Simulation summary

Q: What does PBEsol give for Pd₂Au₆Al(100) surface (No. 12) (21.1 Å film)?
A: The E_surf is 1.17 J m⁻².

Task: estimate the OFR2 result for the (001) surface of Ca2Pd2Au3 (C2/m) (19.2 Å film) (remark: doubtful: it includes the strain energy of another functional's geometry).
Answer: E_surf 1.17 J m⁻²

Q: What does HSE06 give for LaPdMnGe₂(100) surface (No. 119) (4.2 Å film) (remark: doubtful: it includes the strain energy of another functional's geometry)?
A: The E_surf is 1.39 J m⁻².

Q: What does HSE06 give for ZrW₂MoN₂(110) surface (No. 99) (6.4 Å film) (remark: doubtful: it includes the strain energy of another functional's geometry)?
A: The E_surf is 2.07 J m⁻².

Q: What does PET-OMat-S (machine-learned potential) give for the (001) surface of C54 TiGe2 (Fddd) (6.5 Å film)?
A: The E_surf is 1.36 J m⁻².

Q: What does MEAM (force field) give for the (11-20) surface of MnFe3Ni (R3m) (8.5 Å film)?
A: The E_surf is 2.10 J m⁻².

Task: estimate the HSE06 result for Nb₄NiInC₂(11-20) surface (No. 187) (6.2 Å film) (remark: doubtful: it includes the strain energy of another functional's geometry).
Answer: E_surf 2.41 J m⁻²

Task: estimate the LDA result for the (010) surface of La6BiSe5 (C2/m) (19.5 Å film) (remark: doubtful: it includes the strain energy of another functional's geometry).
Answer: E_surf 1.01 J m⁻²

Q: What does HSEsol give for VPd₁₁(010) surface (No. 65) (5.8 Å film) (remark: doubtful: it includes the strain energy of another functional's geometry)?
A: The E_surf is 1.72 J m⁻².

Q: What does r2SCAN give for the (110) surface of YScZnIn (F-43m) (7.5 Å film)?
A: The E_surf is 1.12 J m⁻².

Q: What does PBEsol give for ZrCoGe(100) surface (No. 129) (9.5 Å film)?
A: The E_surf is 2.25 J m⁻².

Q: What does optB86b-vdW give for beta-PbO₂(110) surface (14.1 Å film) (remark: doubtful: it includes the strain energy of another functional's geometry)?
A: The E_surf is 0.91 J m⁻².

Task: estimate the PBEsol result for Au₃Cu(110) surface (No. 47) (4.1 Å film).
Answer: E_surf 1.30 J m⁻²

Task: estimate the r2SCAN result for the (110) surface of Sc4FeGa3 (P4/mmm) (6.8 Å film).
Answer: E_surf 1.35 J m⁻²

Task: estimate the MS-B86bl result for Ti₂ZnN(001) surface (No. 63) (4.1 Å film) (remark: doubtful: it includes the strain energy of another functional's geometry).
Answer: E_surf 1.65 J m⁻²

Task: estimate the BEEF-vdW result for the (001) surface of ScCu2Si (Cmcm) (9.5 Å film) (remark: doubtful: it includes the strain energy of another functional's geometry).
Answer: E_surf 1.62 J m⁻²

Task: estimate the HSE06 result for Tl₂HfSe₃(010) surface (No. 11) (5.9 Å film).
Answer: E_surf 0.32 J m⁻²

Task: estimate the r2SCAN+rVV10+SOC result for the (001) surface of InSn2 (I4/mmm) (22.1 Å film).
Answer: E_surf 0.51 J m⁻²

Q: What does PBEsol give for Ti₆MoCo₅(001) surface (No. 71) (6.3 Å film)?
A: The E_surf is 2.24 J m⁻².

Q: What does SCAN+rVV10 give for Au₄Al₃(110) surface (No. 139) (7.3 Å film) (remark: doubtful: it includes the strain energy of another functional's geometry)?
A: The E_surf is 0.99 J m⁻².

Q: What does HSE12 give for HfCu₄Zn₄(110) surface (No. 139) (11.9 Å film) (remark: doubtful: it includes the strain energy of another functional's geometry)?
A: The E_surf is 1.17 J m⁻².

Task: estimate the SOGGA result for the (100) surface of CaCuSn (P4/nmm) (4.4 Å film) (remark: doubtful: it includes the strain energy of another functional's geometry).
Answer: E_surf 0.92 J m⁻²

Q: What does HSE06 give for Mg₂PtPd₃(100) surface (No. 65) (4.0 Å film) (remark: doubtful: it includes the strain energy of another functional's geometry)?
A: The E_surf is 1.51 J m⁻².

Q: What does AM05 give for Rh₂CuAl₈(010) surface (No. 12) (20.4 Å film)?
A: The E_surf is 1.34 J m⁻².